Computed values

1. third intermediate in the aqueous cleavage of the Ge-O bond of Ge(OH)F2-OSiH3 (a cluster model of SiGe's oxide) by HF, 3 further explicit waters, etchant at 1 mol/L, associative path; at this point: adduct: B3LYP-D4/C-PCM interatomic distance r(Ge-O) for the bond to the departing group 2.023 angstrom
2. Pt monomer at a step with a close-packed edge row on Pt(100): transition-state theory on r²SCAN+rVV10 (remark: this method missed its lab check on barriers; the program warned about an electronic state) jump rate per path over the step edge to the lower terrace at 25 °C 1.7e-09 s⁻¹, jump rate per path over the step edge to the lower terrace at 100 °C 3e-05 s⁻¹, jump rate per path over the step edge to the lower terrace at 250 °C 2.1 s⁻¹, jump rate per path over the step edge to the lower terrace at 400 °C 1000 s⁻¹
3. a-Ga₂O₃, O atom (bonded to 3 Ga at 1.80 to 1.89 Å), defect-free, quenched sample 8: LAK on r²SCAN geometries (remark: such values missed their lab check; a learned potential made the glass) ¹⁷O quadrupolar coupling constant C_Q 4.11 MHz
4. polar orthorhombic HfO₂ (space group Pca2_1) with 6.25% of the cations replaced by Y and 3.12% by W, stress-free, one quasi-random Hf29Y2WO64 cell: HSE (remark: not checked against measurements) calculated band gap E_g (counting any defect levels) 4.1 eV
5. Hf at the Σ13 (431)[1̄11] symmetric tilt grain boundary in bcc Mo, substituting for Mo 3.5 Å from the boundary plane, one solute atom per 1.01 nm²: r²SCAN (remark: this method missed its lab check) E_seg vs. substitutional solute in bulk Mo (E_seg < 0: segregation favored) 0.09 eV
6. bare monoclinic HfO2(001), ordered monolayer of the carboxylic acid C12H22O2 (R-COOH → RCOO* + H*, R = undec-10-enyl, H* on a surface anion): r²SCAN+rVV10 on rev-vdW-DF2 geometries (remark: this kind of calculation missed its lab check; at one density or more, includes a rearrangement of the surface) coverage Γ with the lowest energy per adsorbed molecule (2.53 or 3.79) 2.53 molecules/nm²
7. adsorbate-free Ta(100), recoil ejection of Ta from the surface, kick along the outward normal to the Ta atom, which has 9 Ta-Ta bonds to the surface and is outermost, 0.87 nm² cell at 0 K, one trajectory after a recoil of 9.841 eV: r²SCAN molecular dynamics ΔE_pot(t = 185.53 fs) 8.44 eV, ΔE_pot(t = 233.53 fs) 8.64 eV, ΔE_pot(t = 293.53 fs) 9.23 eV
8. amorphous In-Ga-Zn-O (In:Ga:Zn = 1:3:6), In atom (neighbours O at 2.06, 2.09, 2.14, 2.16 and 2.33 Å; nearest metal In at 3.23 Å; 7.03 Å from the defect) at an O vacancy holding one H (charge 0; as H on metal; the missing O was bonded to 2 Ga and 1 Zn; nearest metals Ga at 1.7 Å, Zn at 2.0 Å, Ga at 2.3 Å, Zn at 3.2 Å and Ga at 3.3 Å): HSE06 on r²SCAN geometries (remark: a learned potential made the glass; this form is never the stable one in HSE06) spin-up minus spin-down s-electron count in the atomic PAW sphere 0.002 electrons, p component of the local spin magnetization in the PAW sphere 0.002 electrons, local d spin magnetization in the PAW sphere 0.000 electrons
9. Pca2_1 Hf₀.₅Zr₀.₅O₂(111) ferroelectric capacitor with Pt(111) electrodes under short-circuit boundary conditions, 6 cation planes thick, ordered alloy, fcc Pt strained to fit the film, abrupt single-domain model, polarization counted from cubic fluorite, with Y in place of all the outermost cations and 1/2 O removed for each outermost cation at its top interface, at the top electrode: r²SCAN+rVV10 (remark: this method missed its lab check; an electrode reconstructed; includes any change in the interface's bonding) electron barrier change ΔΦ_n upon polarization switching (away from the electrode minus toward it) 0.67 eV, screening length λ_eff 0.107 angstrom
10. SiH3SiH2SiH2 adsorbed on Ni-terminated δ-Ni2Si(100) (axes b < a < c) precovered with 2.9 PF3 per nm², 1.05 nm² cell: rev-vdW-DF2 (remark: the layer rearranges into a higher form than its reference, and a lower one may exist; an adsorbate has partly split) Bader net charge Q_ads 0.45 e, ΔΦ (after minus before adsorption) -0.25 eV, wavenumber of the stiffest harmonic adsorbate mode 2213 cm-1
11. zinc-blende gallium antimonide, vanadium-on-Ga substitution, net spin 2 μB at charge 0 and 3 μB at charge -1: DD-r²SCAN mass-weighted displacement ΔQ between charge states 0 and -1 3.54 amu^½ Å, max. atomic displacement, 0/-1 0.20 angstrom
12. the gas-phase ion-pair formation e⁻ + Ti(NH2)3(NMe2) → Ti(NH2)3⁻ + NMe2⁺ (rearranged) + e⁻: B2GP-PLYP-D3(BJ)//ωB97X-D3(BJ) (remark: not checked against measurements; a ground state's spin is unsure) thermochemical reaction threshold ΔE(0 K) 9.34 eV